Q: What does r²SCAN+rVV10 give for the etch step NF3(g) → F (on 1 W) + NF2 (on 1 W) (NF3 breaking its N-F bond) on bare W(110) (1.13 nm² cell)?
A: The zero-point correction to the activation barrier from the adsorbed state is -0.04 eV, the zero-point energy correction to the transition-state energy, relative to the separated reactants is -0.04 eV, the ZPE contribution to the adsorption energy of the unreacted adsorbed state is 0 eV and the reaction ZPE change, ΔZPE_rxn (product minus separated reactants) is -0.01 eV.

Task: estimate the harmonic transition-state theory on r²SCAN+rVV10//rev-vdW-DF2 result for the reaction Mo(OH)Cl4* → MoOCl4* + H* on Si-terminated tetragonal MoSi2(112) (remark: the same calculation in rev-vdW-DF2 missed its lab check on barriers).
Answer: lg(k_fwd/s⁻¹) at 200 °C -0.7, lg(k_fwd/s⁻¹) at 300 °C 1.7 and lg(k_fwd/s⁻¹) at 400 °C 3.4

Q: What does ωB97M-V//ωB97X-D3(BJ) give for gaseous Ga(vinyl) (name: vinylgallium)?
A: The ΔE_relax (cation, neutral geometry → cation geometry) is -0.18 eV.

Task: estimate the PBE0-D3(BJ) on r²SCAN+rVV10 geometries result for one CO2 molecule in Si28B24N54C8H10 model of amorphous SiBCN with 8 at.% hydrogen (guest in the most stable position of one cell, its centre 2.78 Å from the nearest atom of the empty glass, nearest guest–host pair O–H at 2.21 Å) (remark: not checked against measurements; the glass is a bond-switching model; for the intact gas, which may also react with the glass).
Answer: solution energy E_sol (gas-phase reference, negative = bound) -0.53 eV

Q: What does r2SCAN give for the Li-Ca-Sn compound LiCaSn (P-6m2) (at the r2SCAN equilibrium geometry)?
A: The Sharvin conductance per unit area through the (0001) plane is 0.180 ×10¹⁵ S/m², the Sharvin conductance per unit area through the (10-10) plane is 0.219 ×10¹⁵ S/m², the Sharvin conductance per unit area through the (11-20) plane is 0.225 ×10¹⁵ S/m² and the Sharvin conductance per unit area through the (10-11) plane is 0.221 ×10¹⁵ S/m².

Q: What does transition-state theory on rev-vdW-DF2//r²SCAN+rVV10 give for the reaction O-H* + Mo(NtBu)2(NMe2)2 → O-Mo(NtBu)(NHtBu)(NMe2)2* (Mo(NtBu)2(NMe2)2 = bis(tert-butylimido)bis(dimethylamido)molybdenum) on amorphous Ta2O5 surface with an OH density of 4.7 nm⁻² (1.27 nm² surface unit cell, gas-phase pressure of 10 Pa) (remark: this method missed its lab check on sticking probabilities; a lower, reacted state exists; crowded by its periodic images; one patch of a glass that a learned potential made; the product can fall back, so it assumes a further step that takes 1 s; the slab has a lower form; with estimated vibrations)?
A: The log10 of the net rate per site in s⁻¹ at 150 °C, for this reaction in the absence of competing ones is 0.6, the log10 of the net rate per site in s⁻¹ at 250 °C, for this reaction in the absence of competing ones is -2.8, the log10 of the net rate per site in s⁻¹ at 350 °C, for this reaction in the absence of competing ones is -5.2 and the log10 of the net rate per site in s⁻¹ at 450 °C, for this reaction in the absence of competing ones is -7.0.

Task: estimate the r²SCAN on r²SCAN+rVV10 geometries result for a free-standing (100) film of 6 cation layers cut from antipolar orthorhombic (Pbca) HfO2 (indexed on a 10.0 × 5.2 × 5.0 Å cell, with 2 × (O replaced by 2 F) on each face per 26 Å² cell) (remark: not checked against measurements).
Answer: E_surf (mean of both faces, relative to the crystal and free HF and H2O at 0 K) -1.12 J m-2, formation energy relative to bulk monoclinic P21/c and gas-phase HF and H2O at 0 K -261.5 meV per cation, ΔE_bulk of the parent phase relative to the m-phase (P21/c) 44.1 meV per cation, total-energy change per oxygen atom of the bare film replaced by 2 F, with uptake of HF and release of H2O (exothermic if negative) -2.650 eV and abs. face-to-face vacuum-level offset 0.00 eV

Q: What does PBE0-D3(BJ)/SMD//B3LYP-D4 with no outer waters and a literature proton hydration energy give for the aqueous half-reaction [MoOF(OH)3]⁻ + H2O + e⁻ ⇌ [MoF(OH)5]²⁻ (remark: the same calculation in ωB97M-V/SMD missed its lab check; the method's mean absolute error on like measurements is 0.38 V)?
A: The standard redox potential (vs. SHE) is -1.65 V.